Computed values

At the r2SCAN+rVV10 level, the BaPtSb(0001) surface (space group P-6m2) (terminated by half a layer of Ba over PtSb) shows a tensile surface stress averaged over directions of 0.2 N/m.

At the r²SCAN level, the Fe3Pd4(3 1 -1) surface (space group C2/m) (terminated by Fe3Pd4 over Fe3Pd4) shows a tensile surface stress averaged over directions of 1.8 N/m.

According to r²SCAN, the ZrCu2P2(10-12) surface (space group P-3m1) (terminated by P over Cu) has a tensile surface stress averaged over directions of -0.4 N/m.

According to r²SCAN, the CaLaMg(1 0 0) surface (space group P4/nmm) (terminated by half a layer of CaLaMg over CaLaMg) has a tensile surface stress averaged over directions of 0.7 N/m.

According to r²SCAN, the Pd2RhTe4(1 1 0) surface (space group C2/m) (terminated by Te over Pd) has a tensile surface stress averaged over directions of 0.9 N/m.

According to r²SCAN, the SrPd2As2(1 0 1) surface (space group I4/mmm) (terminated by As over Pd) has a tensile surface stress averaged over directions of 0.6 N/m.

At the r²SCAN level, the Pd4Sb(1 0 1) surface (space group I4/m) (terminated by Pd over Pd and Sb) shows a tensile surface stress averaged over directions of 1.6 N/m.

At the r²SCAN level, the La6Sn3O2(1 0 1) surface (space group I4/mmm) (terminated by La over O) shows a tensile surface stress averaged over directions of 1.2 N/m.